Simulation summary

We ran r2SCAN on ordered BaAu2Sn1.5Ge0.5 (space group P-4m2, no. 115) and found that its resistivity times mean free path along worst axis is 43.2 ×10⁻¹⁶ Ω m².

When Hf3WAl8 (space group R3m, no. 160) is calculated with r2SCAN, the absorption of a small sphere in water (400 to 700 nm) is 11 μm²/μm³ and the absorption of a small sphere in water (700 to 1350 nm) is 5.0 μm²/μm³.

We ran r2SCAN on Tl2PdF4 (space group C2/m) and found that its volume is 19 Å³ per atom.

When LaPt2Al4 (space group Pnma, no. 62) is calculated with r2SCAN, the field gradient Vzz (La) is 5.01 ×10²¹ V/m², the field gradient's asymmetry (La) is 0.35, the quadrupole coupling size (La) is 25.0 MHz and the highest NQR line (La) is 5.28 MHz.

We ran r2SCAN on Nb2RhPt (space group I4/mmm, no. 139) and found that its volume is 16 Å³ per atom.

We ran r2SCAN on Fe2Pd6B (space group Fm-3m, no. 225) and found that its mean Bader charge (Fe) is 0.82 e, its mean Bader charge (Pd) is -0.34 e and its mean Bader charge (B) is 0.40 e.

When Ag3ZrBr7 (space group Cm, no. 8) is calculated with r²SCAN+rVV10, the electron density of states mass is 2.4 m_e, the effective density of conduction states at 300 K is 9.2e+19 per cm³, the distance to the next conduction band is 0.10 eV, the hole mass is 1.6 m_e, the hole density of states mass is 1.7 m_e and the effective density of valence states at 300 K is 5.6e+19 per cm³.

We ran r2SCAN on PbZrO4 (space group I41/a, no. 88) and found that its bulk modulus is 172 GPa.